Simulation summary

[RPBE//r2SCAN+rVV10] clean α-Al2O3(0001) surface, etch step CF4(g) → CF2 (on 1 O) + 2 F (each on 1 Al), with the surface's O-Al formed, and O-Al parted (CF4 breaking its C-F bond), cell area 1.37 nm² (remark: not checked against measurements): E(TS) − E(adsorbed state) = 1.73 eV, transition state energy with respect to the separated reactants = 1.86 eV, transition-state energy relative to the final state, ETS − EFS = 3.86 eV, max_(i<j) (Ej − Ei) along the reaction path = 1.86 eV
[transition-state theory with Eckart tunneling on PBE0-D3(BJ)//ωB97X-D3(BJ)] vapor-phase conversion of TiHF3 and SiH4 into TiH2F2 and SiH3F by exchange of ligands (remark: not checked against measurements): log10 of the high-pressure-limit rate constant (cm³ molecule⁻¹ s⁻¹) at 100 °C = -25.0, log10 of the high-pressure-limit rate constant (cm³ molecule⁻¹ s⁻¹) at 200 °C = -22.4, log10 of the high-pressure-limit rate constant (cm³ molecule⁻¹ s⁻¹) at 300 °C = -20.7, log10 of the high-pressure-limit rate constant (cm³ molecule⁻¹ s⁻¹) at 400 °C = -19.5